Si5GeP6 [Cm] | rVV10 | bulk modulus 43 GPa
BiHgRbBr3Cl3 [P1] | AM05 | E_form -1.12 eV per atom
InAgSTe [I212121] | HSE06 hybrid DFT | mean atomic volume 29.2 Å^3/atom
HfTiPd2Cu2Al2 [P-4m2] | PET-MAD-S 1.6 (machine-learned potential) | elastic stiffness c44 69.65 GPa | Poisson's ratio (Hill) 0.346 | longitudinal wave velocity of the polycrystalline aggregate 4.958 km s⁻¹ | shear sound speed (polycrystalline) 2.408 km s⁻¹ | Debye temperature Θ_D from the average sound velocity 327.6 K